Calculated properties

A C atom (bonded to 3 H and C) of intact adsorbed EtCOOH on clean Ru(0001) surface (coverage 0.99 × 10¹⁴ cm⁻²) was studied in r2SCAN on r2SCAN+rVV10 geometries (remark: the hole is probably overscreened in this small cell), where its Bader charge of C (with the core hole, counting its charge) equals -1.10 e and its adsorbate's gain of Bader electrons with the core hole (which overstates the charge transfer) equals 0.39.
A C atom (in C9H23Al2O2; bonded to H, O and 2 C; one of 2 alike) of the adsorbed product of the step O-SiMe3* + [AlMe2(OiPr)]2 → O-Al2Me3(OiPr)2* + SiMe4 (earlier: SiMe3(NMe2) binds at O-H and loses NMe2 as HNMe2) on (101) surface of α-cristobalite SiO₂ with a single-silanol density of 4.9 nm⁻² (coverage 0.61 × 10¹⁴ cm⁻²) was studied in r2SCAN on r2SCAN+rVV10 geometries (remark: the product may have lower forms), where its Bader charge of C (ground state) equals 0.49 e, its Bader charge of C (with the core hole, counting its charge) equals -0.59 e, its adsorbate's gain of Bader electrons with the core hole (which overstates the charge transfer) equals 0.06 and its range of the initial-state C 1s shifts over the like atoms (highest less lowest) equals 0.15 eV.
A C atom (bonded to 3 H and C; one of 2 alike) of intact adsorbed acetylacetone (enol) on surface-hydroxylated m-HfO₂(1̄11) (2.3 OH_t and 2.3 OH_br per nm²) (coverage 0.76 × 10¹⁴ cm⁻²) was studied in r2SCAN on r2SCAN+rVV10 geometries (remark: at best metastable, as a reacted form is lower; a bond of the surface opens), where its Bader charge of C (ground state) equals 0.09 e, its Bader charge of C (with the core hole, counting its charge) equals -1.07 e, its adsorbate's gain of Bader electrons with the core hole (which overstates the charge transfer) equals 0.18 and its range of the initial-state C 1s shifts over the like atoms (highest less lowest) equals 0.29 eV.
A C atom (bonded to H, 2 C and Ru; one of 8 alike) of intact adsorbed Ru(EtCp)2 on bare (0001) surface of α-Al₂O₃ (coverage 0.73 × 10¹⁴ cm⁻²) was studied in r2SCAN on r2SCAN+rVV10 geometries, where its Bader charge of C (ground state) equals -0.13 e, its Bader charge of C (with the core hole, counting its charge) equals -1.22 e, its adsorbate's gain of Bader electrons with the core hole (which overstates the charge transfer) equals 0.10 and its range of the initial-state C 1s shifts over the like atoms (highest less lowest) equals 0.58 eV.
A C atom (in C8H10O2Ru; bonded to 3 H and C; one of 2 alike) of the adsorbed product of the step Ru(dmbd)(CO)3 → Ru(dmbd)(CO)2* + CO* (dmbd = 2,3-dimethylbutadiene) on clean Mo(110) surface (coverage 0.89 × 10¹⁴ cm⁻²) was studied in r2SCAN on r2SCAN+rVV10 geometries (remark: the product may have lower forms; a charge-transfer final state, so the main line may lie higher), where its Bader charge of C (with the core hole, counting its charge) equals -1.12 e and its adsorbate's gain of Bader electrons with the core hole (which overstates the charge transfer) equals 0.75.